Calculated properties

A Cu dopant on a Ni site (CuNi) (site 3 of 3) in MnFe4Pt2Ni3 (P4mm, tetragonal) (6.67% Cu-doped) was studied in r2SCAN, where its density of states N(E) averaged over approximately EF ± 0.4 eV equals 0.653 states/eV per atom, its spin polarization near the Fermi level equals -57.79 %, its total spin magnetic moment of the cell equals 94.45 Bohr magnetons and its maximum local spin moment equals 3.718 Bohr magnetons.
Ag3PtCu2Al10 (Amm2, orthorhombic) was studied in r2SCAN, where its density of states N(E) averaged over approximately EF ± 0.4 eV equals 0.343 states/eV per atom and its excess enthalpy over a mechanical mixture of Cmmm Ag2CuAl5 and Cmmm Pt2CuAl5 equals 9.277 meV/atom.
Within r2SCAN-L, Mn2ZnAl (P4/mmm, tetragonal) is found to have a density of states N(E) averaged over approximately EF ± 0.4 eV of 0.586 states/eV per atom, a spin polarization near the Fermi level of -38.91 % and a maximum local spin moment of 2.940 Bohr magnetons.
Within r2SCAN, a neutral Al vacancy (site 4 of 5) in NiAg4Al5 (Pm) (40-atom cell) is found to have a density of states N(E) averaged over approximately EF ± 0.4 eV of 0.285 states/eV per atom.
An As dopant on a Sn site (AsSn) (9-fold site) in Ca2NiSn2 (C2/m, monoclinic) (1 of 12 replaced) was studied in r2SCAN, where its density of states N(E) averaged over approximately EF ± 0.4 eV equals 0.475 states/eV per atom.
Within r2SCAN, a neutral In vacancy (VIn) (next to 10 Ca and 2 In) in Ca7In3O2 (Cmmm, orthorhombic) (24-site supercell) (remark: doubtful: the average over energy may be far from the value at the Fermi level itself, and can even change the other way) is found to have a density of states N(E) averaged over approximately EF ± 0.4 eV of 0.387 states/eV per atom.
Within PBEsol, a neutral N vacancy (VN) (site 6 of 6) in TaW3Mo2N6 (P3m1, trigonal) (48-site supercell) is found to have a density of states N(E) averaged over approximately EF ± 0.4 eV of 0.615 states/eV per atom.
AuAs2OF11 (P1, triclinic) (two solute atoms near each other) was studied in r2SCAN+D3(BJ), where its density of states N(E) averaged over approximately EF ± 0.4 eV equals 0.026 states/eV per atom and its defect pairing energy (negative when pairing is favourable) equals 0.620 eV.